Calculated properties

Task: estimate the DFT-r2SCAN result for C2CaO6Zn in R32.
Answer: mass per unit volume 3.43 g cm⁻³, energy above the convex hull of competing phases 41 meV/atom and atomization energy per atom 5.55 eV per atom
In experiments on C2CaO6Zn (minrecordite, R-3), the density is 3.44 g/cm³.

Q: What does DFT-PBE give for B4Ta2Zr in Immm?
A: The mass per unit volume is 10.83 g cm⁻³, the energy above the convex hull of competing phases is 22 meV/atom, the atomization energy per atom is 7.67 eV per atom and the Fermi-level density of states is 0.15 per eV per atom.

Task: estimate the DFT-PBE result for SrAsCl in Pnma.
Answer: mass per unit volume 4.01 g cm⁻³, energy above the convex hull of competing phases 62 meV/atom and atomization energy per atom 3.60 eV per atom

Task: estimate the r²SCAN+rVV10 result for AgAsBr6Cs2 in P4mm.
Answer: mass per unit volume 4.73 g cm⁻³, energy above the convex hull of competing phases 15 meV/atom and atomization energy per atom 2.82 eV per atom

Q: What does DFT-r2SCAN give for Ba3(PO4)2 in R-3m?
A: The mass per unit volume is 5.22 g cm⁻³, the energy above the convex hull of competing phases is -144 meV/atom and the atomization energy per atom is 5.89 eV per atom.
In experiments on it, the density is 5.25 g/cm³.

Q: What does r²SCAN+U+rVV10 give for Cl2SV in Imm2?
A: The mass per unit volume is 2.77 g cm⁻³ and the energy above the convex hull of competing phases is 198 meV/atom.

Task: estimate the DFT-r2SCAN result for Ba4AgAsTe2 in I4/mmm.
Answer: mass per unit volume 4.85 g cm⁻³, energy above the convex hull of competing phases 91 meV/atom and atomization energy per atom 3.75 eV per atom

Task: estimate the DFT-r2SCAN result for Cd4GdPd5 in P4/m.
Answer: mass per unit volume 10.62 g cm⁻³, energy above the convex hull of competing phases 21 meV/atom, atomization energy per atom 3.42 eV per atom and Fermi-level density of states 0.43 per eV per atom

Q: What does DFT-PBE give for ScN in Cmcm?
A: The mass per unit volume is 3.65 g cm⁻³, the energy above the convex hull of competing phases is 330 meV/atom and the atomization energy per atom is 6.27 eV per atom.
In the lab, ScN (phase not stated) shows a density of 4.21 g/cm³ (theoretical density, cubic). In the lab, ScN (rock-salt, Fm-3m) shows a cohesive energy of 6.7 eV per atom.

Task: estimate the DFT-r2SCAN result for RDP in P2_1.
Answer: mass per unit volume 2.86 g cm⁻³, energy above the convex hull of competing phases 7 meV/atom and atomization energy per atom 4.47 eV per atom
Experimentally, RbH2PO4 (tetragonal, I-42d) has a density of 2.8 g/cm³ (single crystal, 298 K).

Task: estimate the r²SCAN+U+rVV10 result for CoO2Sr in I-42d.
Answer: mass per unit volume 5.35 g cm⁻³

Q: What does r²SCAN+rVV10 give for FeHMnO4 in Pc?
A: The mass per unit volume is 4.91 g cm⁻³ and the atomization energy per atom is 4.89 eV per atom.